First-principles data

Calculations on trigonal ordered Rb0.5K2.5P (space group P3m1) with PET-OMat-S+D3(BJ) (machine-learned potential) yield a shear modulus (Hill average) of 7.47 GPa, a Young's modulus (Hill average) of 19.23 GPa, an elastic constant C11 of 26.61 GPa, an elastic constant C12 of 13.69 GPa, an elastic constant C13 of 5.03 GPa and an elastic constant C33 of 34.62 GPa.
With HSE06+D3(BJ), we obtain for InBiS3 (space group C2/m) an energy of formation of -0.58 eV/atom.